DFT results

DFT-PBEsol gives a (11-20)-oriented V2ZnN surface (R-3m) (film thickness 8.6 Å) a surface energy of 2.54 J/m².
optB88-vdW predicts that the (10-10) surface of RbTlI2 (R-3m) (4.3 Å film) (remark: doubtful: it includes the strain energy of another functional's geometry) has a surface energy of 0.28 J/m².
hybrid DFT (HSE06) predicts that a (100)-oriented SrRuRhP2 surface (I-4m2) (film thickness 7.9 Å) (remark: doubtful: it includes the strain energy of another functional's geometry) has a surface energy of 1.42 J/m².
SG4 gives the (100) surface of Y4SiGeS2 (I-4m2) (11.3 Å film) (remark: doubtful: it includes the strain energy of another functional's geometry) a surface energy of 0.85 J/m².
r²SCAN+D3(BJ) gives the (110) surface of Au2AgAl (P4/mmm) (4.4 Å film) a surface energy of 1.29 J/m².
DFT (r2SCAN) gives a (010)-oriented CaLaNiCu surface (Amm2) (film thickness 5.9 Å) a surface energy of 1.02 J/m².
DFT-PBEsol gives a (100)-oriented BaPt2Al2 surface (P4/nmm) (film thickness 8.9 Å) a surface energy of 0.94 J/m².
MACE-MPA-0 (machine-learned potential) gives the (110) surface of Sc5GaTe4 (I4/m) (12.9 Å film) a surface energy of 0.51 J/m².
DFT-PBEsol predicts that the (10-10) surface of Sr2CaAg3 (P-3m1) (13.9 Å film) has a surface energy of 0.67 J/m².
HISS gives a (10-10)-oriented Zn2Al7 surface (P-31m) (film thickness 16.9 Å) (remark: doubtful: it includes the strain energy of another functional's geometry) a surface energy of 0.98 J/m².
DFT (LDA) predicts that a (11-20)-oriented Ge5SSe3Te surface (R3m) (film thickness 5.9 Å) (remark: doubtful: it includes the strain energy of another functional's geometry) has a surface energy of 0.50 J/m².
DFT-PBEsol predicts that the (010) surface of Hf2CoSi2 (C2/m) (5.8 Å film) has a surface energy of 2.74 J/m².
BLYP gives a (110)-oriented Sc5IrZn4 surface (P4/mmm) (film thickness 9.3 Å) (remark: doubtful: it includes the strain energy of another functional's geometry) a surface energy of 1.17 J/m².
r²SCAN+D4 predicts that a (110)-oriented FrK2As surface (Fm-3m) (film thickness 8.8 Å) has a surface energy of 0.34 J/m².
PBEsol+D3(BJ) predicts that a (110)-oriented KLiO surface (Cmce) (film thickness 12.8 Å) (remark: doubtful: it includes the strain energy of another functional's geometry) has a surface energy of 0.80 J/m².
DFT-PBEsol gives a (11-20)-oriented InGaAs2 surface (R-3m) (film thickness 9.6 Å) a surface energy of 0.47 J/m².